Calculated properties

GFN1-xTB (tight binding) predicts that 2H-SiC (space group P63mc) (started as wurtzite) has a relative total energy (R3m phase taken as zero) of 25.78 meV per atom.